Calculated properties

compound & symmetry & case & functional & remark & defect formation enthalpy ΔH_f [eV] \\
\hline
WMoS3Te & #156 & neutral vacant tellurium site (VTe) (site 2 of 2), 36-atom supercell, elemental reference states & PBEsol & doubtful: it includes the strain energy of another functional's geometry & 1.55 \\